{"compound": "C14H6S4", "space_group": "C2/c", "method": "r2SCAN+rVV10", "electron occupation of the 2p subshell per carbon atom": 3.0, "electron occupation of the 1s subshell per hydrogen atom": 0.7, "barycentre of the filled part of the H 1s band referenced to the valence band edge E_v [eV]": -7.21, "electron occupation of the 3p subshell per sulfur atom": 3.9, "barycentre of the filled part of the S 3p band referenced to the valence band edge E_v [eV]": -4.42}
{"compound": "TaFeAl", "space_group": "Imma", "method": "r²SCAN", "electron occupation of the 5d subshell per tantalum atom": 4.1, "occupied Ta 5d band centre relative to E_F [eV]": -2.03, "electron occupation of the 3d subshell per iron atom": 6.8, "occupied Fe 3d band centre relative to E_F [eV]": -2.52, "electron occupation of the 3p subshell per aluminum atom": 2.5, "occupied Al 3p band centre relative to E_F [eV]": -3.55}